| Formula | Symmetry | Case | Functional | Remark | Maximum zone-center phonon frequency (no LO-TO splitting) [cm^-1] |
|---|---|---|---|---|---|
| WTiPt2 | Cmmm | - | SevenNet-l3i5 (machine-learned potential) | without LO-TO splitting | 208 |
| CdCrSi4O10 | P4/ncc | - | HISS | without LO-TO splitting | 1317 |
| MgC2 | I4/mmm | - | PBEsol | without LO-TO splitting | 1884 |
| Sr2NCl | R-3m | on the lattice of Ca2NCl | r²SCAN | without LO-TO splitting | 474 |
| AgCuCoSn | Pmmm | +4.5% shear strain between [010] and [100] | r²SCAN | without LO-TO splitting | 225 |
| TiPt3Au2 | Cmmm | - | PBEsol | without LO-TO splitting | 233 |
| MoCo2Ni | P4/mmm | - | vdW-DF-C09 | without LO-TO splitting | 262 |
| Ni5Pt3 | I-4m2 | - | MACE-MPA-0 (machine-learned potential) | without LO-TO splitting | 231 |